Simulation summary

a (110)-oriented ordered AgGa0.5Al0.5Te2 surface (space group I-4, #82) was studied in r2SCAN (remark: perhaps lowered by a distortion), where its surface energy per unit area equals 0.47 J m-2.
Within r2SCAN, a (001)-oriented Y4Al4O11 surface (space group P1, #1) (remark: may be polar) is found to have a surface energy per unit area of 1.79 J m-2.
a (001)-oriented Rb2ErCl5 surface (space group Pnma, #62) was studied in r²SCAN+rVV10, where its surface energy per unit area equals 0.18 J m-2.
Within r2SCAN, a (110)-oriented Cu2GeSe2S surface (space group Cc, #9) is found to have a surface energy per unit area of 0.40 J m-2.